DFT results

| formula | case | method | remark | log10 of the rate constant in s⁻¹ (200 °C) | log10 of the rate constant in s⁻¹ (300 °C) | log10 of the rate constant in s⁻¹ (400 °C) |
|---|---|---|---|---|---|---|
| inward diffusion of O at the stepped Ir(211) surface | the most weakly bound atom of an adsorbed layer of 5.5 O atoms/nm² (4 per cell), with the others left on the surface, from its most stable site up to 2.15 Å deep to that 2.15 to 4.3 Å deep | r²SCAN+rVV10 + harmonic transition-state theory on rescaled rev-vdW-DF2 geometries and vibrations | not checked against measurements | -23.5 | -17.1 | -12.6 |
| outward diffusion of N at the Al-terminated Al3Ta(110) surface | the most weakly bound atom of an adsorbed layer of 4.3 N atoms/nm² (3 per cell), with the others left on the surface, from its most stable site 2.15 to 5 Å deep to that up to 2.15 Å deep | rev-vdW-DF2 + harmonic transition-state theory | not checked against measurements | 5.9 | 7.1 | 8.0 |